Simulation summary

Task: estimate the PBE result for CuAl₂Se₄ in Fd-3m, No. 227 (keeping the CuCr₂Se₄ lattice) (remark: doubtful).
Answer: density of states within about 0.4 eV of the Fermi energy 0.449 states/eV per atom

Task: estimate the PBEsol result for a freestanding sheet of CdI₂ (-3% in-plane biaxial strain).
Answer: lowest Γ-point phonon frequency excluding acoustic modes (imaginary reported as negative) 52.37 1/cm

Task: estimate the PET-OMat-S+D3(BJ) (machine-learned potential) result for Li₈SnO₆ in R-3, No. 148.
Answer: lowest Γ-point phonon frequency excluding acoustic modes (imaginary reported as negative) 206.1 1/cm

Task: estimate the PBEsol result for a freestanding sheet of MoTe₂.
Answer: ionisation energy 4.94 eV